| Crystal | Case | Functional | Remark | BE(C 1s) relative to E$_{vac}$ of the surface prior to adsorption (single-line experimental calibration) [eV] |
|---|---|---|---|---|
| amorphous InGaZnO$_4$ with a surface OH density of 6.9 nm⁻² | C atom (in C3H8AlO2; bonded to H, O and 2 C) of the adsorbed product of the step O-AlMe(OiPr)* + H2O → O-Al(OH)(OiPr)* + CH4 (earlier: AlMe2(OiPr) monomer binds at O-H and loses Me as CH4), adsorbed at an areal density of 0.86/nm² | PBEsol ΔSCF on r2SCAN+rVV10 geometries | its lab check passed, but had no case like this; one small patch, and a learned potential made the glass; the surface is metastable, as it has a lower form; the product may have lower forms | 291.40 |
| (101)-oriented α-cristobalite SiO$_2$ with a single-silanol surface concentration of 4.9 × 10¹⁴ cm⁻² | C atom (in C7H9Ru; bonded to 2 H and 2 C) of the adsorbed product of the step O-H* + Ru(EtCp)(dmpd) → O-Ru(EtCp)* + Hdmpd (dmpd = 2,4-dimethylpentadienyl), adsorbed at an areal density of 0.61/nm² | PBEsol ΔSCF on r2SCAN+rVV10 geometries | its lab check passed, but had no case like this; the product may have lower forms | 290.64 |